Calculations on the reaction Ru(tmm)(CO)3 → C7H5O3Ru* + H* (by C-H scission; Ru(tmm)(CO)3 = tricarbonyl(trimethylenemethane)ruthenium) on amorphous MoO3 with 4.1 OH per nm² (a model of molybdenum's native oxide) (1.46 nm² cell) with HSE06-D3(BJ)//r2SCAN+rVV10 (remark: not checked against measurements; one patch of a glass that a learned potential made) yield a ΔEr for forming the adsorbed products from the non-interacting reactants of -1.51 eV. With RPBE//r2SCAN+rVV10, we obtain for the etch step (*N)3SiF + CHF3(g) → (*N)2SiF2 + *N(CHF2) (CHF3 breaking the Si-N back bond) on amorphous Si3N4 with 4.3 F and 4.3 NH per nm² (at the Si that starts bonded to F at 1.58, N at 1.73, N at 1.77 and N at 1.80 Å, whose 1.73 Å bond breaks, 1.16 nm² cell) (remark: not checked against measurements; its edge-sharing tetrahedra may be unusually reactive; one patch of a glass that a learned potential made; one site of one small amorphous model; the surface is metastable, as it has a lower form) an E(product) − E(separated reactants) of 1.68 eV. With r2SCAN+rVV10, we obtain for the reaction B-N + NH3 → B-NH2 + H-N of one molecule with one B-N bond in amorphous BN with sp² bonding (at one 1.47 Å bond picked as typical, with the attacked B bonded to 3 N, and the leaving N to 3 B at angles of 110° and 122° to the bond) (remark: this method missed its lab check on reaction energies; the glass is a bond-switching model; other bonds change too; the attacked bond doesn't fully break) a ΔE_rxn (vs. free molecule + empty glass, negative = favourable) of 0.50 eV. With r2SCAN+rVV10, we obtain for the reaction O-H* + Ru(EtCp)2 → O-Ru(EtCp)* + EtCpH (Ru(EtCp)2 = bis(ethylcyclopentadienyl)ruthenium) at a full inhibitor layer of 3-hexyne (bound by hexyne + H* → C6H11*; 2.7 per nm²), less one molecule per cell, on amorphous TiO2 with 4.1 OH per nm² (1.46 nm² cell) (remark: not checked against measurements; one patch of a glass that a learned potential made; the separated products may be too high) an E(separated products) − E(separated reactants) of 1.37 eV. Calculations on CH3I(ads) → CH3(ads) + I(ads) on ε-TaN(10-11) (N termination) with rev-vdW-DF2 (remark: not checked against measurements) yield a reaction energy at infinite separation of the adsorbed species of -2.13 eV. Calculations on the reaction Al(N(CH3)2)2(dmap)* → Al(N(CH3)2)2* + dmap* on Al/Ni-terminated NiAl(110) (dmap: 1-dimethylamino-2-propoxide) with optB88-vdW//rev-vdW-DF2 (remark: this method puts whole depositions too far uphill) yield a reaction energy at infinite separation of the adsorbed species of 0.55 eV. Calculations on the reaction Ru(acac)* → Ru* + acac* on Ru(10-11) (acac: acetylacetonate) with optB88-vdW//rev-vdW-DF2 (remark: this method puts whole depositions too far uphill; close to its periodic image, so may depend on the cell's size) yield a reaction energy at infinite separation of the adsorbed species of -0.17 eV. With r2SCAN+rVV10//rev-vdW-DF2, we obtain for the reaction Sc(CH3NC(CH3)NCH2)(Me-amd)* → Sc(Me-amd)* + CH3NC(CH3)NCH2* on Sc/Si-terminated ScSi(010) (axes c < a < b) (Me-amd: N,N'-dimethylacetamidinate) (remark: this method puts whole depositions too far uphill; the program warned about an electronic state) a reaction energy at infinite separation of the adsorbed species of 1.64 eV. With RPBE//r2SCAN+rVV10, we obtain for the reaction Mo(cht)(CO)3 → MoC10H8O3* (in which its C bonds to the surface's N; Mo(cht)(CO)3 = tricarbonyl(cycloheptatriene)molybdenum) on pristine (100) surface of TiN (1.16 nm² cell) (remark: not checked against measurements) a ΔEr for forming the adsorbed products from the non-interacting reactants of 0.91 eV. Calculations on the etch step (*O)3Si(OH) + HF(g) → (*O)2SiF(OH) + *OH (HF breaking the Si-O back bond, with a neighbouring group of the surface as the proton's relay) on amorphous SiO2 surface with 1.4 free OH/nm² (at the Si that starts bonded to O at 1.62, O at 1.63, O at 1.65 and O at 1.66 Å, whose 1.63 Å bond breaks, 1.45 nm² cell) with RPBE//r2SCAN+rVV10 (remark: not checked against measurements; one patch of a glass that a learned potential made; one site of one small amorphous model; other bonds change too; the surface is metastable, as it has a lower form) yield an E(product) − E(separated reactants) of -0.74 eV. Calculations on SiF2N(CH3)2 dissociation into N(CH3)2 and SiF2 on the Si-terminated (011) surface of PtSi (lattice axes b < a < c) with rev-vdW-DF2 (remark: not checked against measurements) yield a reaction energy at infinite separation of the adsorbed species of 0.23 eV. With rev-vdW-DF2//r2SCAN+rVV10, we obtain for the reaction [C5H4N]* + HfCp2Me2 → Me* + [C5H4N]Hf(C5H5)2Me* (HfCp2Me2 = bis(cyclopentadienyl)dimethylhafnium) at a full inhibitor layer of pyridine (bound by pyridine → C5H4N* + ½ H2; 4.7 per nm²) on clean W(110) surface (1.48 nm² cell) (remark: not checked against measurements) a ΔEr for forming the adsorbed products from the non-interacting reactants of 1.63 eV.